formula & space group & functional & V/N [Å3/atom] \\
\hline
CdHgGeSiP$_4$ & I$\bar{4}$, no. 82 & BEEF-vdW & 23 \\
HfPdGa$_2$ & Pnma, no. 62 & r²SCAN & 16 \\
FeMnCo$_2$Ni$_8$ & P$\bar{3}$1m, no. 162 & HSE & 12 \\
SrCa$_2$Ni$_9$ & R$\bar{3}$m, no. 166 & r²SCAN & 15 \\